Relaxed structures from a DFT study of SiH2I adsorbed on Si-terminated TaSi2(10-12) precovered with 7.9 CH3O per nm²

They can include metastable forms and reference structures, such as a clean host or a free molecule. Learned potentials proposed many of the starting structures, and made any amorphous part.

A slab (C12H38IO12Si61Ta27), relaxed in rev-vdW-DF2 with the first 45 atoms held:
151
Lattice="14.3049 0 0 -4.6427 10.6756 0 0 0 25" pbc="T T F"
Si 10.787 1.638 6
Si 6.519 2.264 6.038
Si -0.298 5.197 6
Si 9.74 5.822 6.038
Si 2.923 8.755 6
Si -1.344 9.381 6.038
Si 13.721 0.529 6.488
Si 2.636 4.087 6.488
Si 5.857 7.646 6.488
Ta 8.317 0.564 6.88
Si 4.068 1.101 6.86
Ta 11.538 4.123 6.88
Si 7.289 4.66 6.86
Ta 0.454 7.681 6.88
Si 10.509 8.218 6.86
Ta 0.257 3.004 7.31
Ta 3.478 6.563 7.31
Ta 6.698 10.121 7.31
Ta 1.67 0.107 7.74
Ta 4.891 3.665 7.74
Ta 8.112 7.224 7.74
Si 9.069 3.049 7.759
Si -2.015 6.607 7.759
Si 1.205 10.166 7.759
Si 12.182 1.921 8.132
Si 1.098 5.48 8.132
Si 4.319 9.038 8.132
Si 6.761 2.045 8.581
Si 2.493 2.671 8.62
Si 9.981 5.604 8.581
Si 5.714 6.229 8.62
Si -1.103 9.162 8.581
Si 8.935 9.788 8.62
Si 9.695 0.936 9.069
Si -1.389 4.494 9.069
Si 1.831 8.053 9.069
Si 0.042 1.508 9.442
Si 3.263 5.067 9.442
Si 6.483 8.625 9.442
Ta 4.291 0.971 9.461
Ta 7.512 4.53 9.461
Ta 10.733 8.088 9.461
Ta 10.536 3.411 9.891
Ta -0.548 6.97 9.891
Ta 2.672 10.528 9.891
Ta 11.944 0.494 10.309
Si 5.061 3.465 10.332
Ta 0.844 4.077 10.322
Si 8.266 6.981 10.321
Ta 4.077 7.636 10.332
Si -2.821 10.558 10.313
Si 8.172 2.313 10.708
Si 0.245 9.443 10.663
Si 11.36 5.884 10.775
Si 5.953 6.03 11.142
Si 4.948 10.222 11.147
Si 12.799 3.13 11.21
Si 1.718 6.649 11.156
Si 9.181 9.575 11.196
Si 2.689 2.478 11.251
Si -2.21 8.515 11.673
Si 5.632 1.403 11.756
Si 8.918 4.911 11.754
Ta 0.301 1.436 12.002
Ta 3.522 4.934 12.015
Ta 6.77 8.454 12.018
Si 2.333 8.952 11.998
Si 10.353 1.925 12.148
Si -0.809 5.495 12.065
Ta 3.318 0.243 12.382
Ta 9.802 7.387 12.383
Ta 6.532 3.848 12.486
Si 12.299 0.595 12.821
Ta 7.917 0.764 12.832
Ta -0.033 8 12.859
Ta 11.176 4.424 13.007
Si 4.412 8.774 13.009
Si -3.706 9.819 13.214
Si 4.186 2.827 13.348
Si 1.344 5.703 13.271
Si 1.251 3.389 13.485
Si 7.537 6.286 13.504
Si 1.021 10.309 13.494
Si 8.744 3.082 13.55
Si 5.015 6.35 13.669
O 7.156 9.882 13.692
Si 12.999 2.677 13.844
O 3.513 1.491 14.236
O 5.45 3.331 14.447
O 1.028 6.888 14.515
Si -3.06 7.167 14.537
O -1.472 7.951 14.614
O 9.781 3.798 14.722
O 11.802 5.556 14.818
O 7.874 6.598 15.134
H 8.438 9.058 15.085
C 7.474 9.575 15.064
O 1.483 3.192 15.156
Si 4.066 10.619 15.229
O 4.809 6.144 15.325
H 2.917 6.968 15.378
H 1.969 8.493 15.445
H 6.688 8.913 15.44
O 12.962 2.198 15.476
C 1.925 7.399 15.527
H 4.206 9.143 15.515
C 3.329 1.146 15.616
H 5.928 1.63 15.57
C 5.956 2.724 15.639
H -0.584 5.61 15.614
H 7.486 10.503 15.642
H 10.042 0.424 15.719
H 2.339 0.68 15.713
H 0.176 0.792 15.726
H 2.94 4.606 15.683
H -0.098 9.034 15.707
H 7.004 3.017 15.766
H 4.116 0.442 15.918
C -1.586 5.258 15.893
C -1.019 8.469 15.885
H 10.768 2.443 15.974
C 10.047 3.265 16.041
C 2.02 4.13 16.069
H -1.568 4.178 16.058
O 10.729 7.382 16.118
H 3.381 2.038 16.244
H 7.532 4.828 16.193
H -4.068 9.413 16.215
C -0.463 1.472 16.314
H 1.284 4.915 16.31
C 8.073 5.782 16.271
H -1.771 9.147 16.301
H 9.143 5.599 16.409
H 9.108 2.909 16.489
H 5.369 3.074 16.503
H 1.534 7.127 16.52
H 5.965 7.446 16.485
C 5.108 6.765 16.563
H -0.823 7.66 16.601
H 10.46 4.074 16.655
H -1.936 5.774 16.799
C 10.202 8.487 16.814
H 0.186 2.159 16.878
H 4.24 7.341 16.925
H 13.243 0.884 17.03
H 2.262 3.605 17.01
H 9.153 8.293 17.095
H 7.704 6.317 17.161
H 5.342 5.979 17.299
I 7.486 0.251 17.55
H -3.521 8.646 17.739

A slab (C12H38IO12Si61Ta27), relaxed in rev-vdW-DF2 with the first 45 atoms held:
151
Lattice="14.3049 0 0 -4.6427 10.6756 0 0 0 25" pbc="T T F"
Si 10.787 1.638 6
Si 6.519 2.264 6.038
Si -0.298 5.197 6
Si 9.74 5.822 6.038
Si 2.923 8.755 6
Si -1.344 9.381 6.038
Si 13.721 0.529 6.488
Si 2.636 4.087 6.488
Si 5.857 7.646 6.488
Ta 8.317 0.564 6.88
Si 4.068 1.101 6.86
Ta 11.538 4.123 6.88
Si 7.289 4.66 6.86
Ta 0.454 7.681 6.88
Si 10.509 8.218 6.86
Ta 0.257 3.004 7.31
Ta 3.478 6.563 7.31
Ta 6.698 10.121 7.31
Ta 1.67 0.107 7.74
Ta 4.891 3.665 7.74
Ta 8.112 7.224 7.74
Si 9.069 3.049 7.759
Si -2.015 6.607 7.759
Si 1.205 10.166 7.759
Si 12.182 1.921 8.132
Si 1.098 5.48 8.132
Si 4.319 9.038 8.132
Si 6.761 2.045 8.581
Si 2.493 2.671 8.62
Si 9.981 5.604 8.581
Si 5.714 6.229 8.62
Si -1.103 9.162 8.581
Si 8.935 9.788 8.62
Si 9.695 0.936 9.069
Si -1.389 4.494 9.069
Si 1.831 8.053 9.069
Si 0.042 1.508 9.442
Si 3.263 5.067 9.442
Si 6.483 8.625 9.442
Ta 4.291 0.971 9.461
Ta 7.512 4.53 9.461
Ta 10.733 8.088 9.461
Ta 10.536 3.411 9.891
Ta -0.548 6.97 9.891
Ta 2.672 10.528 9.891
Ta 11.955 0.515 10.347
Si 5.049 3.444 10.32
Ta 0.836 4.065 10.312
Si 8.264 6.996 10.307
Ta 4.068 7.64 10.321
Si -2.815 10.559 10.339
Si 8.15 2.317 10.69
Si 11.398 5.857 10.743
Si 0.265 9.454 10.783
Si 2.732 2.469 11.192
Si 12.765 3.109 11.185
Si 1.701 6.691 11.234
Si 9.228 9.582 11.158
Si 4.937 10.202 11.171
Si 5.887 6.079 11.331
Si 5.663 1.373 11.688
Si 8.912 4.915 11.702
Si -2.122 8.448 11.671
Ta 0.295 1.409 11.974
Ta 3.52 4.992 12.024
Ta 6.814 8.541 11.968
Si 10.318 1.884 12.067
Si 2.394 9.029 12.069
Si -0.82 5.579 12.164
Ta 3.339 0.291 12.402
Ta 6.539 3.816 12.38
Ta 9.82 7.368 12.368
Ta 7.874 0.806 12.827
Si 1.185 4.176 12.799
Ta 11.117 4.421 12.947
Ta 0.044 8.027 13.012
Si 7.952 10.599 13.045
Si 4.158 2.719 13.198
Si 7.531 6.368 13.179
Si 4.555 9.009 13.219
Si 12.364 2.204 13.413
Si 8.771 3.089 13.425
Si -3.775 9.864 13.439
O 0.77 2.784 13.728
Si 4.224 6.788 13.759
Si 1.787 6.248 13.896
O 6.825 5.167 14.234
Si 4.83 0.094 14.499
Si -3.033 6.996 14.475
O 4.341 10.251 14.453
O 6.455 0.799 14.58
O 9.637 3.872 14.699
O 11.754 5.346 14.83
O -1.47 7.698 14.769
O 0.752 9.165 14.806
H 10.468 0.882 15.094
H 1.621 1.464 15.072
C 1.198 2.477 15.069
H 1.966 3.193 15.37
H -0.544 5.309 15.439
O 4.557 6.5 15.388
H 6.157 9.846 15.407
C 5.367 10.608 15.394
O 1.545 5.738 15.513
Si 9.322 10.012 15.543
C 6.852 4.965 15.648
H 2.671 9.375 15.573
H 13.211 0.642 15.658
H 0.33 2.528 15.744
H -1.486 3.802 15.666
C -1.519 4.899 15.729
C 6.905 1.386 15.809
H 7.997 1.421 15.785
C 1.715 8.911 15.845
H 8.309 8.945 15.825
H 6.509 2.406 15.894
H 10.871 2.639 15.857
H 7.64 4.248 15.906
O 10.466 7.47 15.868
H 4.029 2.478 15.966
C 10.04 3.349 15.976
H 5.869 4.586 15.958
H 1.84 7.83 15.95
O 4.293 0.403 16.064
H 5.99 7.856 16.074
H 7.055 5.917 16.153
C -1.112 7.878 16.179
H 3.183 4.695 16.303
H 9.564 0.017 16.399
H 9.233 5.897 16.431
H -0.161 7.37 16.36
C 5.007 7.432 16.351
H -1.054 8.947 16.408
H 9.193 2.851 16.467
H 4.294 8.263 16.482
H 10.372 4.182 16.602
C 2.288 5.255 16.617
H 6.581 0.792 16.673
C 3.97 1.635 16.68
H -1.765 5.207 16.757
H -1.887 7.44 16.813
H 1.337 9.332 16.79
C 9.812 6.722 16.867
H 2.953 1.581 17.095
H 1.634 4.601 17.218
H 2.619 6.093 17.255
H 5.114 6.91 17.316
H 9.127 7.393 17.41
H 4.673 1.834 17.51
H 10.533 6.314 17.602
I -3.805 10.27 17.81

A slab (C12H38IO12Si61Ta27), relaxed in rev-vdW-DF2 with the first 45 atoms held:
151
Lattice="14.3049 0 0 -4.6427 10.6756 0 0 0 25" pbc="T T F"
Si 10.787 1.638 6
Si 6.519 2.264 6.038
Si -0.298 5.197 6
Si 9.74 5.822 6.038
Si 2.923 8.755 6
Si -1.344 9.381 6.038
Si 13.721 0.529 6.488
Si 2.636 4.087 6.488
Si 5.857 7.646 6.488
Ta 8.317 0.564 6.88
Si 4.068 1.101 6.86
Ta 11.538 4.123 6.88
Si 7.289 4.66 6.86
Ta 0.454 7.681 6.88
Si 10.509 8.218 6.86
Ta 0.257 3.004 7.31
Ta 3.478 6.563 7.31
Ta 6.698 10.121 7.31
Ta 1.67 0.107 7.74
Ta 4.891 3.665 7.74
Ta 8.112 7.224 7.74
Si 9.069 3.049 7.759
Si -2.015 6.607 7.759
Si 1.205 10.166 7.759
Si 12.182 1.921 8.132
Si 1.098 5.48 8.132
Si 4.319 9.038 8.132
Si 6.761 2.045 8.581
Si 2.493 2.671 8.62
Si 9.981 5.604 8.581
Si 5.714 6.229 8.62
Si -1.103 9.162 8.581
Si 8.935 9.788 8.62
Si 9.695 0.936 9.069
Si -1.389 4.494 9.069
Si 1.831 8.053 9.069
Si 0.042 1.508 9.442
Si 3.263 5.067 9.442
Si 6.483 8.625 9.442
Ta 4.291 0.971 9.461
Ta 7.512 4.53 9.461
Ta 10.733 8.088 9.461
Ta 10.536 3.411 9.891
Ta -0.548 6.97 9.891
Ta 2.672 10.528 9.891
Ta 11.955 0.516 10.346
Si 5.049 3.445 10.321
Ta 0.836 4.065 10.311
Si 8.264 6.995 10.307
Ta 4.068 7.64 10.32
Si -2.814 10.559 10.338
Si 8.15 2.317 10.691
Si 11.397 5.857 10.742
Si 0.266 9.454 10.783
Si 2.732 2.47 11.193
Si 12.765 3.109 11.185
Si 1.7 6.692 11.237
Si 9.229 9.583 11.157
Si 4.937 10.2 11.173
Si 5.884 6.081 11.334
Si 5.664 1.373 11.688
Si 8.912 4.915 11.703
Si -2.123 8.449 11.67
Ta 0.295 1.409 11.974
Ta 3.518 4.99 12.025
Ta 6.818 8.543 11.965
Si 10.319 1.883 12.068
Si 2.396 9.026 12.068
Si -0.823 5.579 12.164
Ta 3.34 0.291 12.402
Ta 6.539 3.816 12.382
Ta 9.819 7.369 12.367
Ta 7.876 0.801 12.827
Si 1.182 4.176 12.798
Ta 11.117 4.42 12.947
Ta 0.041 8.027 13.011
Si 7.953 10.601 13.045
Si 4.159 2.719 13.197
Si 7.53 6.37 13.176
Si 4.556 8.983 13.218
Si 12.365 2.205 13.414
Si 8.77 3.085 13.425
Si -3.775 9.865 13.439
O 0.769 2.784 13.728
Si 4.204 6.77 13.784
Si 1.775 6.244 13.903
O 6.826 5.175 14.237
O 4.341 10.233 14.446
Si 4.832 0.096 14.499
Si -3.038 6.994 14.476
O 6.459 0.796 14.58
O 9.64 3.865 14.699
O 11.748 5.346 14.832
O -1.475 7.698 14.769
O 0.748 9.165 14.806
H 10.482 0.843 15.101
H 1.61 1.458 15.073
C 1.21 2.481 15.066
H 2.002 3.18 15.346
O 4.537 6.47 15.411
H 6.149 9.801 15.404
C 5.368 10.573 15.393
H -0.555 5.31 15.452
O 1.519 5.726 15.514
Si 9.323 10.018 15.543
H 2.669 9.363 15.571
H 13.217 0.652 15.657
H -1.495 3.801 15.671
C -1.53 4.898 15.736
C 6.875 4.982 15.651
C 6.914 1.381 15.807
H 8.007 1.387 15.792
H 0.356 2.561 15.755
H 10.865 2.611 15.843
C 1.71 8.908 15.845
H 8.309 8.954 15.832
H 6.545 2.412 15.881
H 7.667 4.268 15.903
O 10.452 7.466 15.864
H 4.054 2.486 15.966
C 10.042 3.328 15.97
H 5.897 4.605 15.979
H 1.826 7.827 15.955
O 4.295 0.407 16.063
H 7.085 5.938 16.146
H 5.954 7.831 16.119
C -1.12 7.882 16.178
H 3.149 4.697 16.337
H -0.17 7.373 16.364
C 4.974 7.396 16.386
H -1.061 8.951 16.404
H 4.919 10.656 16.398
H 9.192 2.836 16.462
H 9.284 5.868 16.487
H 4.253 8.22 16.522
H 10.386 4.153 16.601
C 2.243 5.248 16.632
H 6.569 0.802 16.674
C 3.982 1.642 16.679
H -1.782 5.205 16.763
H -1.896 7.446 16.812
H 1.335 9.335 16.789
C 9.835 6.726 16.892
H 2.962 1.599 17.088
H 1.583 4.586 17.22
H 2.554 6.088 17.279
H 5.08 6.864 17.345
H 9.13 7.387 17.421
H 4.681 1.833 17.513
H 10.576 6.367 17.633
I -3.797 10.28 17.807

A slab (C12H38IO12Si61Ta27), relaxed in rev-vdW-DF2 with the first 45 atoms held:
151
Lattice="14.3049 0 0 -4.6427 10.6756 0 0 0 25" pbc="T T F"
Si 10.787 1.638 6
Si 6.519 2.264 6.038
Si -0.298 5.197 6
Si 9.74 5.822 6.038
Si 2.923 8.755 6
Si -1.344 9.381 6.038
Si 13.721 0.529 6.488
Si 2.636 4.087 6.488
Si 5.857 7.646 6.488
Ta 8.317 0.564 6.88
Si 4.068 1.101 6.86
Ta 11.538 4.123 6.88
Si 7.289 4.66 6.86
Ta 0.454 7.681 6.88
Si 10.509 8.218 6.86
Ta 0.257 3.004 7.31
Ta 3.478 6.563 7.31
Ta 6.698 10.121 7.31
Ta 1.67 0.107 7.74
Ta 4.891 3.665 7.74
Ta 8.112 7.224 7.74
Si 9.069 3.049 7.759
Si -2.015 6.607 7.759
Si 1.205 10.166 7.759
Si 12.182 1.921 8.132
Si 1.098 5.48 8.132
Si 4.319 9.038 8.132
Si 6.761 2.045 8.581
Si 2.493 2.671 8.62
Si 9.981 5.604 8.581
Si 5.714 6.229 8.62
Si -1.103 9.162 8.581
Si 8.935 9.788 8.62
Si 9.695 0.936 9.069
Si -1.389 4.494 9.069
Si 1.831 8.053 9.069
Si 0.042 1.508 9.442
Si 3.263 5.067 9.442
Si 6.483 8.625 9.442
Ta 4.291 0.971 9.461
Ta 7.512 4.53 9.461
Ta 10.733 8.088 9.461
Ta 10.536 3.411 9.891
Ta -0.548 6.97 9.891
Ta 2.672 10.528 9.891
Si 5.06 3.448 10.318
Ta 0.871 4.075 10.329
Ta 4.075 7.635 10.28
Si -2.835 10.559 10.303
Ta 11.944 0.563 10.37
Si 8.301 7.024 10.354
Si 8.117 2.307 10.688
Si 11.367 5.861 10.711
Si 0.32 9.449 10.682
Si 12.809 3.123 11.149
Si 1.701 6.65 11.139
Si 2.698 2.451 11.24
Si 5.939 6.032 11.225
Si 9.165 9.565 11.154
Si 4.958 10.194 11.151
Si -2.192 8.478 11.665
Si 5.68 1.364 11.821
Si 8.905 4.942 11.77
Ta 0.309 1.343 12
Ta 3.532 5.002 11.962
Ta 6.723 8.503 12.038
Si 10.166 1.954 12.077
Si -0.825 5.476 12.081
Si 2.506 9.017 12.192
Ta 3.328 0.214 12.32
Ta 6.559 3.836 12.397
Ta 9.807 7.397 12.515
Ta 7.955 0.791 12.797
Ta 0.057 7.945 12.768
Si 1.217 4.33 12.912
Ta 11.143 4.365 12.898
Si 4.292 7.403 12.885
Si 12.26 1.818 13.07
Si 4.21 2.806 13.195
Si 7.398 6.4 13.345
Si -3.644 9.823 13.384
Si 8.15 10.126 13.619
Si 0.937 10.243 13.638
O 0.776 2.826 13.662
Si -2.285 6.845 13.69
Si 5.003 9.695 13.737
Si 8.605 3.01 13.78
Si 2.074 6.533 13.788
O 6.44 5.24 14.253
O 8.809 6.534 14.412
O -1.09 7.674 14.616
O 9.864 3.761 14.668
O 11.926 5.41 14.731
O 3.893 2.225 14.752
O 7.938 1.861 14.938
O -2.819 10.126 14.864
C 0.801 2.477 15.055
H 1.575 1.718 15.197
H -0.351 5.216 15.213
H -0.183 2.063 15.314
O 8.132 10.233 15.326
O 1.336 10.377 15.261
O 5.143 9.459 15.398
H 5.789 7.48 15.486
H 11.748 1.345 15.636
H -1.397 3.804 15.574
C 6.659 4.802 15.598
C -1.34 4.9 15.58
H 8.732 8.236 15.633
H 1.004 3.366 15.665
H 6.362 3.75 15.67
H 3.269 4.002 15.652
C 8.998 7.174 15.68
C 3.704 3.025 15.914
H 7.719 4.884 15.864
H 10.068 7.082 15.926
C -0.895 7.971 15.998
C 10.041 3.922 16.087
Si 2.754 6.598 16.069
C 5.754 8.395 16.103
H -0.868 9.055 16.119
H 8.058 0.256 16.23
C 12.217 0.516 16.2
H 9.533 1.244 16.159
C 8.437 1.279 16.155
C -3.239 10.089 16.22
H 4.27 0.351 16.274
H 10.309 4.961 16.297
H 6.055 5.413 16.288
H 0.053 7.531 16.333
H 0.532 0.058 16.39
C 5.359 0.257 16.401
H 4.656 3.193 16.439
H 10.846 3.256 16.431
H 4.123 6.082 16.361
H 6.78 8.663 16.388
H 8.399 6.68 16.462
H 2.697 8.022 16.535
H -3.505 9.068 16.538
H 5.762 1.262 16.602
H 3.024 2.509 16.606
H 9.117 3.661 16.611
H -1.482 5.275 16.605
H -1.721 7.551 16.591
H 11.451 0.049 16.839
H 13.002 0.941 16.853
H -2.409 10.443 16.854
H 8.073 1.876 17.01
H 5.163 8.188 17.009
H 0.936 10.285 17.267
I 1.507 5.42 17.967

A slab (C12H38IO12Si61Ta27), relaxed in rev-vdW-DF2 with the first 45 atoms held:
151
Lattice="14.3049 0 0 -4.6427 10.6756 0 0 0 25" pbc="T T F"
Si 10.787 1.638 6
Si 6.519 2.264 6.038
Si -0.298 5.197 6
Si 9.74 5.822 6.038
Si 2.923 8.755 6
Si -1.344 9.381 6.038
Si 13.721 0.529 6.488
Si 2.636 4.087 6.488
Si 5.857 7.646 6.488
Ta 8.317 0.564 6.88
Si 4.068 1.101 6.86
Ta 11.538 4.123 6.88
Si 7.289 4.66 6.86
Ta 0.454 7.681 6.88
Si 10.509 8.218 6.86
Ta 0.257 3.004 7.31
Ta 3.478 6.563 7.31
Ta 6.698 10.121 7.31
Ta 1.67 0.107 7.74
Ta 4.891 3.665 7.74
Ta 8.112 7.224 7.74
Si 9.069 3.049 7.759
Si -2.015 6.607 7.759
Si 1.205 10.166 7.759
Si 12.182 1.921 8.132
Si 1.098 5.48 8.132
Si 4.319 9.038 8.132
Si 6.761 2.045 8.581
Si 2.493 2.671 8.62
Si 9.981 5.604 8.581
Si 5.714 6.229 8.62
Si -1.103 9.162 8.581
Si 8.935 9.788 8.62
Si 9.695 0.936 9.069
Si -1.389 4.494 9.069
Si 1.831 8.053 9.069
Si 0.042 1.508 9.442
Si 3.263 5.067 9.442
Si 6.483 8.625 9.442
Ta 4.291 0.971 9.461
Ta 7.512 4.53 9.461
Ta 10.733 8.088 9.461
Ta 10.536 3.411 9.891
Ta -0.548 6.97 9.891
Ta 2.672 10.528 9.891
Ta 11.939 0.492 10.292
Si 5.068 3.467 10.331
Ta 0.835 4.079 10.314
Si 8.264 6.989 10.313
Ta 4.077 7.599 10.253
Si -2.821 10.559 10.307
Si 8.181 2.316 10.691
Si 0.294 9.43 10.695
Si 11.349 5.883 10.78
Si 2.71 2.484 11.113
Si 12.808 3.121 11.215
Si 5.975 6.04 11.166
Si 1.709 6.714 11.164
Si 9.15 9.586 11.207
Si 4.89 10.141 11.274
Si 5.672 1.379 11.667
Si -2.194 8.481 11.689
Si 8.891 4.906 11.774
Ta 0.323 1.448 12.002
Ta 3.51 4.946 12.034
Si -0.816 5.486 12.046
Ta 6.772 8.467 12.002
Si 10.341 1.923 12.148
Si 2.438 8.999 12.223
Ta 3.329 0.286 12.322
Ta 9.783 7.389 12.381
Ta 6.452 3.868 12.531
Si 12.277 0.571 12.807
Ta 7.878 0.844 12.803
Si 4.362 7.703 12.827
Ta -0.017 8.02 12.89
Ta 11.181 4.405 12.981
Si 1.28 5.592 13.187
Si -3.659 9.861 13.234
Si 4.059 2.614 13.275
Si 7.521 6.255 13.479
Si 1.658 3.145 13.561
Si 8.707 3.106 13.554
Si 0.933 10.438 13.573
O 7.119 9.853 13.695
Si 13.016 2.629 13.864
Si 5.093 5.721 13.945
O 5.274 3.043 14.454
O 0.995 6.747 14.476
Si -3.094 7.163 14.605
O 9.788 3.816 14.695
O 11.842 5.552 14.732
O -1.485 7.951 14.662
H 8.424 8.803 14.916
O -3.615 9.83 14.93
H 2.946 7.272 14.982
C 7.569 9.478 15.025
Si 4.243 10.52 15.026
O 7.866 6.43 15.13
H 4.531 9.038 15.074
O 1.383 3.387 15.232
O 13.112 1.827 15.369
H 2.699 0.302 15.466
H 1.124 1.156 15.502
H -0.524 5.359 15.481
C 1.968 7.141 15.462
H 6.739 8.957 15.513
H 10.157 0.395 15.609
O 4.86 5.703 15.593
H 7.842 10.385 15.572
C 1.625 0.202 15.7
H 6.699 2.187 15.692
C 5.639 2.467 15.713
H 10.765 2.361 15.824
C -1.562 5.182 15.79
H -0.305 9.239 15.779
H 5.053 1.555 15.905
H 3.2 4.21 15.898
H 7.502 4.499 15.857
H 1.661 8.094 15.907
C -0.987 8.392 15.946
C 10.07 3.197 15.968
H -1.703 4.123 15.998
C 2.391 3.538 16.227
C 7.908 5.474 16.175
H 2.029 6.36 16.235
O 10.71 7.173 16.196
H 9.137 2.818 16.411
H 5.908 7.299 16.447
H 2.828 2.558 16.489
H 5.452 3.215 16.501
H 8.95 5.354 16.495
H -0.448 7.581 16.452
H 10.504 3.961 16.627
C 5.006 6.692 16.609
H 4.142 7.369 16.647
H -1.82 8.714 16.578
H 9.605 8.893 16.636
C 13.314 2.051 16.75
H -1.81 5.763 16.689
H -3.127 10.62 16.765
H -0.179 2.772 16.924
H 7.32 5.835 17.03
H 1.922 3.962 17.131
C 10.011 7.99 17.109
H 13.593 1.091 17.216
H 12.394 2.406 17.247
I 2.985 10.525 17.323
H 5.086 6.169 17.574
H 9.184 7.414 17.551
H 10.69 8.293 17.927

A slab (C12H36O12Si60Ta27), relaxed in rev-vdW-DF2 with the first 45 atoms held:
147
Lattice="14.3049 0 0 -4.6427 10.6756 0 0 0 25" pbc="T T F"
Si 10.787 1.638 6
Si 6.519 2.264 6.038
Si -0.298 5.197 6
Si 9.74 5.822 6.038
Si 2.923 8.755 6
Si -1.344 9.381 6.038
Si 13.721 0.529 6.488
Si 2.636 4.087 6.488
Si 5.857 7.646 6.488
Ta 8.317 0.564 6.88
Si 4.068 1.101 6.86
Ta 11.538 4.123 6.88
Si 7.289 4.66 6.86
Ta 0.454 7.681 6.88
Si 10.509 8.218 6.86
Ta 0.257 3.004 7.31
Ta 3.478 6.563 7.31
Ta 6.698 10.121 7.31
Ta 1.67 0.107 7.74
Ta 4.891 3.665 7.74
Ta 8.112 7.224 7.74
Si 9.069 3.049 7.759
Si -2.015 6.607 7.759
Si 1.205 10.166 7.759
Si 12.182 1.921 8.132
Si 1.098 5.48 8.132
Si 4.319 9.038 8.132
Si 6.761 2.045 8.581
Si 2.493 2.671 8.62
Si 9.981 5.604 8.581
Si 5.714 6.229 8.62
Si -1.103 9.162 8.581
Si 8.935 9.788 8.62
Si 9.695 0.936 9.069
Si -1.389 4.494 9.069
Si 1.831 8.053 9.069
Si 0.042 1.508 9.442
Si 3.263 5.067 9.442
Si 6.483 8.625 9.442
Ta 4.291 0.971 9.461
Ta 7.512 4.53 9.461
Ta 10.733 8.088 9.461
Ta 10.536 3.411 9.891
Ta -0.548 6.97 9.891
Ta 2.672 10.528 9.891
Ta 11.943 0.496 10.287
Si 5.072 3.469 10.33
Ta 0.837 4.081 10.316
Si 8.259 6.984 10.317
Ta 4.078 7.602 10.269
Si -2.814 10.564 10.313
Si 8.182 2.324 10.684
Si 0.277 9.428 10.689
Si 11.349 5.878 10.776
Si 2.717 2.488 11.119
Si 12.81 3.122 11.215
Si 5.982 6.043 11.15
Si 1.71 6.702 11.157
Si 9.138 9.584 11.21
Si 4.918 10.139 11.225
Si 5.66 1.389 11.68
Si -2.198 8.487 11.686
Si 8.889 4.902 11.777
Ta 0.328 1.451 11.998
Ta 3.519 4.955 12.035
Si -0.822 5.482 12.045
Ta 6.753 8.461 12.015
Si 10.344 1.909 12.126
Si 2.358 8.995 12.18
Ta 3.327 0.288 12.349
Ta 9.786 7.382 12.365
Ta 6.456 3.872 12.535
Ta 7.865 0.808 12.725
Si 12.281 0.603 12.805
Si 4.328 7.861 12.862
Ta -0.033 8.017 12.88
Ta 11.186 4.388 12.969
Si 1.273 5.586 13.174
Si -3.694 9.856 13.236
Si 4.093 2.625 13.285
Si 1.687 3.132 13.547
Si 8.701 3.067 13.524
Si 7.622 6.288 13.542
Si 0.96 10.433 13.617
O 7.153 9.874 13.684
Si 13.04 2.639 13.867
Si 5.188 5.857 13.861
O 5.301 3.031 14.485
O 0.969 6.718 14.48
Si 11.167 7.165 14.589
O 9.774 3.738 14.706
O 11.795 5.552 14.728
O -1.523 7.956 14.651
O -3.713 9.858 14.931
C 6.761 9.796 15.067
H 5.671 9.961 15.138
O 1.406 3.408 15.219
O 7.866 6.435 15.22
H 2.653 0.266 15.441
O 13.12 1.819 15.377
H 2.818 6.45 15.382
H 7.015 8.789 15.42
H 1.117 1.186 15.48
H -0.591 5.298 15.505
O 4.977 5.869 15.534
C 1.908 7.042 15.52
H 2.146 8.116 15.474
H 7.308 10.56 15.633
C 1.576 0.212 15.682
H 6.661 2.087 15.733
H 10.666 2.125 15.692
C 5.63 2.471 15.755
H 3.257 4.21 15.814
H 7.503 4.47 15.827
C -1.641 5.168 15.806
H -0.299 9.197 15.767
C 10.02 2.989 15.908
H 4.52 7.883 15.891
C -1.023 8.385 15.935
H 4.958 1.628 15.986
H 12.482 4.119 16.03
C 2.416 3.609 16.199
C 7.887 5.428 16.214
O 10.687 7.215 16.191
H 9.063 2.638 16.325
H 9.099 8.569 16.298
C 4.982 7.008 16.383
H 5.525 3.261 16.516
H 1.456 6.798 16.495
H -0.528 7.555 16.456
H 2.808 2.638 16.552
H 10.504 3.656 16.634
H 8.921 5.293 16.565
H -1.849 8.747 16.556
C 13.341 2.072 16.747
H -1.879 5.774 16.692
H 6.01 7.278 16.667
H -3.178 10.648 16.752
H -0.17 2.82 16.899
C 9.805 8.026 16.936
H 1.967 4.136 17.058
H 7.258 5.733 17.067
H 13.655 1.129 17.226
H 12.421 2.414 17.255
H 4.409 6.763 17.292
H 10.375 8.759 17.537
H 9.244 7.382 17.633
